First-principles data

ωB97X-D3(BJ) run on gas-phase HI activation by Pt(CH3)2(CO) through oxidative addition to yield PtH(CH3)2I(CO) (remark: a species has a lower, rearranged form) finished: net atomic charge of Pt in the product from Hirshfeld population analysis = 0.37 e
ωB97X-D3(BJ) run on gas-phase PH3 activation by PtCl2(CO) through oxidative addition to yield PtH(PH2)Cl2(CO) (remark: a species has a lower, rearranged form; the bond is only partly broken in the product) finished: net atomic charge of Pt in the product from Hirshfeld population analysis = 0.33 e